CaSn3 (Pm-3m): theory against experiment

Lattice constant a. Measurements give 4.742 Å (ordered Cu3Au type), 4.74 Å (cP4), 4.73 Å (L1_2) and 4.732 Å (cubic). Calculations give 4.742 Å with DFT-r2SCAN.